Simulation summary

- orthorhombic Li4MgPd4Al in Cmmm, (010) surface plane, sites: 2: RPA, on RPBE's structures H adsorption energy (RPA) -0.35 eV, E_ads^RPA(CO) -0.16 eV, atomic hydrogen adsorption energy minus CO adsorption energy within the random-phase approximation (RPA) -0.19 eV
- rhombohedral Ni4Zn2AlGe in R-3m, (01-18) surface plane, no spin: DFT (r2SCAN) γ_surf 1.46 J/m2
- cubic TiRh3 in Pm-3m: DFT (r2SCAN) formation energy per atom -0.67 eV per atom
- hexagonal Mo5Sb2P4 in P-6m2: DFT (r2SCAN) density 7.20 g/cc, energy relative to competing phases 51 meV per atom, cohesive energy per atom 4.72 eV per atom, Fermi-level density of states 0.53 per eV per atom
- monoclinic Ba5Bi2Te2 in P2_1/c: r2SCAN+rVV10 G 14 GPa, elastic modulus (E) 35 GPa
- monoclinic Cd2(C4H3O2N2)2(C2O4)·2H2O in P2_1/c: hybrid DFT (HSE06) theoretical Eg^dir 4.47 eV, theoretical Eg^SOC 4.42 eV
- Zr3Sb in P42/n, (001) surface: DFT (PBEsol) γ_surf 1.56 J/m2
- monoclinic Pd2GaSi in P2_1, (20-1) surface plane: DFT (r2SCAN) electron work function 4.70 eV
- Ca2ThBrF5 in R-3m: DD-r2SCANH with spin-orbit coupling smallest vertical gap relative to the band gap Eg, both from DD-r2SCANH 0.45 eV
- orthorhombic CaAgSCl in Pnma, Na dopant on a Ca site: the study of a defect (r2SCAN+rVV10, against HSE06's band edges) defect formation energy (DFE) with EF at the center of the band gap, under defect-favoring growth conditions -0.15 eV
- hexagonal NbP in P6_3/mmc: DFT (r2SCAN) formation energy per atom -0.74 eV per atom
- Ba2In2Si3O10S in Pca21: r2SCAN+U ΔSCF, scaled to measurement estimated position of the lowest-energy 4f–5d absorption of trivalent cerium 3.78 eV
- monoclinic Cs3NdO3 in C2/m: r2SCAN+rVV10 volume per atom 27.4 Å^3/atom
- ScInSe2 in R-3m: an optimally tuned hybrid (PBE-based, with a spin-orbit correction) theoretical optimally tuned hybrid-functional separation between the lowest direct gap and the fundamental gap 0.96 eV
- C3S2 in Cmce, (110) surface: r2SCAN+rVV10 γ_surf 0.12 J/m2
- orthorhombic K3IrO5 in Immm: hybrid DFT (HSE06) theoretical bandgap energy 0.91 eV
- hexagonal Nd2Si3O9 in P6_3/mcm: HSE06 with spin-orbit coupling where it matters, at 300 K (remark: without spin-orbit coupling) m*_DOS,e (HSE06) 0.62 mₑ
- orthorhombic Ba2PdH4 in Pnma, (210) surface plane: r2SCAN+rVV10 γ_surf 0.68 J/m2
- ScNbFe3Ni in R3m: DFT (r2SCAN) magnetization M 0.00 μB per atom
- trigonal LiNbF6 in P-31c: optB86b-vdW density 3.08 g/cc, energy relative to competing phases 76 meV per atom
- tetragonal Al12C5S8 in I-4, N dopant on a S site: the study of a defect (r2SCAN+rVV10, against HSE06's band edges, with one trapped carrier's self-interaction removed) defect formation energy (DFE) with EF at the center of the band gap, under defect-favoring growth conditions 2.36 eV
- Rb2TeCl2F4 in P-1: DFT (r2SCAN) formation energy per atom -2.27 eV per atom
- TiV2Mn2Co in P-3m1: DFT (r2SCAN) bulk modulus B 149 GPa
- cubic BaPd in Pm-3m: DFT (r2SCAN) volume per atom 29.0 Å^3/atom